PBEsol gives W diffusion along the Ir(111)/Ti-terminated TiN(111) coincidence interface (16:13 supercell match, relative rotation 13.9°, with the strain (0.8% and 0.8%) applied to TiN) (remark: the same calculation in r2SCAN missed its lab check; an idealized interface) a relative stability of substitutional W (energy above the lowest-energy W state there) of 0.00 eV.